{"compound": "GePt2Si", "space_group": "P21/m", "method": "MACE-MPA-0 (machine-learned potential)", "remark": "without LO-TO splitting", "highest Γ-point phonon frequency [cm^-1]": 352}
{"compound": "LiNi", "space_group": "Pm-3m", "method": "PBE", "remark": "without LO-TO splitting", "highest Γ-point phonon frequency [cm^-1]": 431}
{"compound": "AgAlSSe", "space_group": "I212121", "method": "PBEsol+D3", "remark": "without LO-TO splitting", "highest Γ-point phonon frequency [cm^-1]": 451}
{"compound": "Hf4S4SeTe3", "space_group": "R3m", "method": "PET-MAD-S 1.6 (machine-learned potential)", "remark": "without LO-TO splitting", "highest Γ-point phonon frequency [cm^-1]": 320}